Simulation summary

## Na5ClBr4 (1 0 0) (I4/mmm), slab thickness = 6.3 Å
SevenNet-0 (machine-learned potential) results
surface energy σ: 0.3 J/m²

## GaCuSeTe (0 1 0) (Cc), slab thickness = 4.2 Å
RPBE results
remark: doubtful: it includes the strain energy of another functional's geometry
surface energy σ: 0.2 J/m²

## Ta2V3Si (P63/mmc), (10-10) surface, 12.7 Å film
DFT-PBEsol results
surface energy σ: 3.0 J/m²

## AlBNP (11-20) (P3m1), slab thickness = 9.5 Å
DFT (r2SCAN) results
surface energy σ: 1.4 J/m²

## Y2Pt2BiSb (R3m), (11-20) surface, 9.4 Å film
DFT-PBE results
surface energy σ: 1.0 J/m²

## In2PSb (11-20) (P3m1), slab thickness = 6.7 Å
PBE+D3 results
remark: doubtful: it includes the strain energy of another functional's geometry
surface energy σ: 0.5 J/m²

## Th2S3-type titanium(III) oxide (0 0 1), slab thickness = 8.1 Å
DFT (LDA) results
remark: doubtful: it includes the strain energy of another functional's geometry
surface energy σ: 2.4 J/m²

## CuPt-ordered In2PAs (R3m), (11-20) surface, 8.5 Å film
SevenNet-l3i5 (machine-learned potential) results
surface energy σ: 0.5 J/m²

## PtTiSi (0 1 0) (Pnma), slab thickness = 7.6 Å
DFT (r2SCAN) results
remark: doubtful: it includes the strain energy of another functional's geometry
surface energy σ: 2.4 J/m²

## NiPtW (0 1 0) (Imm2), slab thickness = 9.4 Å
DFT-PBEsol results
surface energy σ: 3.3 J/m²

## LaNiBP (P4/nmm), (100) surface, 12.1 Å film
DFT-PBE results
remark: doubtful: it includes the strain energy of another functional's geometry
surface energy σ: 1.1 J/m²

## Al2MnMo3 (1 1 0) (P4mm), slab thickness = 6.6 Å
DFT-PBEsol results
remark: doubtful
surface energy σ: 2.3 J/m²

## NiPd2RuGe2 (0 0 1) (P-4m2), slab thickness = 19.2 Å
DFT (r2SCAN) results
remark: doubtful: it includes the strain energy of another functional's geometry
surface energy σ: 1.3 J/m²

## Cu2SrS2 (1 0 0) (I4/mmm), slab thickness = 11.2 Å
DFT (LDA) results
surface energy σ: 1.3 J/m²

## AlSb (aluminum antimonide) (F-43m), (1 1 0) slab, slab thickness = 6.5 Å
DFT-PBE results
remark: doubtful: it includes the strain energy of another functional's geometry
surface energy σ: 0.6 J/m²

## C11b PdTi2 (1 1 0), slab thickness = 6.6 Å
DFT (LDA) results
remark: doubtful: it includes the strain energy of another functional's geometry
surface energy σ: 2.4 J/m²